Calculated properties

formula	case	method	remark	result
wurtzite-structure (B4) CoO(0001) with 5.7 bridging OH per nm², standing in for the native oxide of cobalt	reaction O-H* + Mo(cht)(CO)3 → O-Mo(CO)3(cht·H)* (Mo(cht)(CO)3 = tricarbonyl(cycloheptatriene)molybdenum), 1.40 nm² surface unit cell	r2SCAN+rVV10	-	length of the new H-C bond in the product 1.11 Å; length of the new Mo-O bond in the product 1.99 Å
amorphous HfO$_{2}$ surface with an OH density of 6.7 nm⁻²	reaction O-H* + Hf(OiPr)4 → O-Hf(OiPr)3* + iPrOH (Hf(OiPr)4 = tetraisopropoxohafnium), cell footprint 2.39 nm², gas pressure set to 10 Pa	transition-state theory on HSE06-D3(BJ)//r2SCAN+rVV10	r2SCAN+rVV10 missed its lab check on sticking probabilities; one patch of a glass that a learned potential made	log10 of the net rate per site in s⁻¹, ignoring competing reactions (150 °C) 0.0; log10 of the net rate per site in s⁻¹, ignoring competing reactions (250 °C) 3.2; log10 of the net rate per site in s⁻¹, ignoring competing reactions (350 °C) 4.0; log10 of the net rate per site in s⁻¹, ignoring competing reactions (450 °C) 4.0
hydroxylated (0001) face of hexagonal wurtzite ZnO with OH in bridging positions at 5.6 groups per nm²	reaction SiMe3(NMe2) → SiMe3* + NMe2* (SiMe3(NMe2) = (dimethylamino)trimethylsilane), cell footprint 1.08 nm², gas pressure set to 10 Pa	transition-state theory on optB88-vdW//r2SCAN+rVV10	r2SCAN+rVV10 missed its lab check on sticking probabilities; a lower path may exist; an unconfirmed saddle; includes a rearrangement of the surface; other bonds change too; the polar slab has an unscreened field; the product can fall back, so it assumes a further step that takes 1 s; the saddle may be that of another motion; with estimated vibrations	log10 of the net rate per site in s⁻¹, ignoring competing reactions (150 °C) -0.2; log10 of the net rate per site in s⁻¹, ignoring competing reactions (250 °C) -0.8
amorphous SiO2 with 4.1 OH per nm²	tris(methylcyclopentadienyl)yttrium adsorbed, 1.45 nm² cell	HSE06-D3(BJ)//r2SCAN+rVV10	not checked against measurements; one patch of a glass that a learned potential made; the slab has a lower form	molecular adsorption energy (negative if bound) -1.43 eV